Calculated properties

According to PBEsol, the ordered In₀.₈Ga₀.₂P₀.₂As₀.₈ (0 1 0) surface (space group #8) (thickness t = 4.2 Å) has a calculated energy gap of 1.6 eV.

At the r2SCAN+D4 level, the InZnNO (0 1 0) surface (space group #26) (thickness t = 11.6 Å) shows an IP of 5.6 eV.

At the r2SCAN level, the InTeS₂ (11-20) surface (space group #166) (thickness t = 7.5 Å) shows a workfunction of 4.5 eV.

At the PBEsol level, the ordered Cs₀.₅Rb₀.₅CdP (11-20) surface (space group #164) (thickness t = 8.8 Å) shows an E_surf of 0.4 J m⁻².

According to MS-PBEl, Se substituting for Ni in BaNiO3 (space group P63mc) (1 in 6) has a total spin magnetic moment of the cell of 2 μB and a maximum site-projected spin moment of 1.550 μB.

At the r2SCAN level, a Cd dopant on a Ge site in stannite HgCu₂GeS₄ (on 1 of 4 sublattice sites) shows a unit-cell parameter a of 5.502 Å, a cell length c of 10.70 Å, an average nearest-neighbor distance at the 4-coordinate dopant site of 2.481 Å and a ΔV_atom/V_atom of 1.816 %.

At the PBEsol level, a Ga dopant on a Zn site in Zn₂Cu₂Sr₃Sb₄ (space group #164) (on 1 of 6 sublattice sites) (remark: doubtful) shows a total spin magnetic moment of the cell of 0.293 μB and a maximum site-projected spin moment of 0.014 μB.

According to HSE06, the (110) surface of TiIrZnGa (space group F-43m) (12.9 Å film) has a calculated energy gap of 0.0 eV.

According to PBEsol, AgTeCl₆ (space group #225) has a formation energy per atom of -0.5 eV/atom.

At the MS-B86bl level, Ir substituting for Mg in karrooite (MgTi2O5) (space group Cmcm) (1 in 6) (remark: doubtful: it includes the strain energy of another functional's geometry) shows a ΔE_sub of 8.4 eV.

At the PET-OMAD-S (machine-learned potential) level, AgMg₅Ba₆ (space group #65) shows a lowest zone-center optical phonon frequency (negative if imaginary) of 12.17 cm-1.

At the TASK level, neutral antisite Ga on the As sublattice (site 6 of 6) in Al₆GaAs₆Sb (space group #160) (42-atom supercell) (remark: doubtful: the moment doesn't fit the electron count, so bands are partly filled on this k-mesh) shows a total spin magnetic moment of the cell of 1.119 μB and a maximum site-projected spin moment of 0.167 μB.

At the HSE06 level, the Al₄NiPtIr₂ (1 1 0) surface (space group #99) (thickness t = 8.3 Å) shows a calculated energy gap of 0.0 eV.

At the r2SCAN+SOC level, the AlWO₄ (1 0 0) surface (space group #65) (thickness t = 15.9 Å) shows an E_surf of 2.5 J m⁻².

At the AM05 level, Cr₅V₃ (space group #229) shows a N(E) within ~0.4 eV of EF of 0.787 states/eV per atom.

At the r2SCAN level, wolframite-type magnesium molybdate shows a unit-cell parameter a of 4.683 Å, a unit cell dimension b of 5.693 Å, a cell length c of 4.888 Å, a ρ of 4.696 g/cm3, an average nearest-neighbor distance ⟨dNN⟩ of 1.858 Å and an average distance between Mg and its 6 nearest neighbours of 2.091 Å.

At the LDA level, a (0001) thin film of NiPd₃ (slab thickness of about 9 Å) shows a workfunction of 5.5 eV.

According to BLYP, the Al₃PAs₂ (1 0 0) surface (space group #119) (thickness t = 6.0 Å) (remark: doubtful: it includes the strain energy of another functional's geometry) has an E_surf of 0.7 J m⁻².

At the r2SCAN level, a Mn dopant on a Cu site in CuPt₂Mo₄Nb (space group #115) (on 1 of 4 sublattice sites) shows a N(E) within ~0.4 eV of EF of 0.758 states/eV per atom, a spin polarization ratio near the Fermi energy of -1.82 %, a total spin magnetic moment of the cell of 3.098 μB and a maximum site-projected spin moment of 3.208 μB.

According to TM, IrRuMnNb (space group #216) has a net magnetization of 1.2 Bohr magnetons per atom.

According to r2SCAN, the In₂IrO₆ (0 0 1) surface (space group #136) (thickness t = 9.8 Å) has an IP of 4.7 eV.

At the LDA level, Rh substituting for Si in Ba3SiO5 (space group I4/mcm) (1 in 4) (remark: doubtful: it includes the strain energy of another functional's geometry) shows a ΔE_sub of 9.2 eV.

According to PBEsol, Mn4Co2SnSi (space group P-4m2) (remark: doubtful) has a N(E) within ~0.4 eV of EF of 0.814 states/eV per atom and a maximum site-projected spin moment of 3.005 μB.

According to HSE06, the Mo₂W₃Nb (1 1 0) surface (space group #74) (thickness t = 6.1 Å) has a calculated energy gap of 0.0 eV.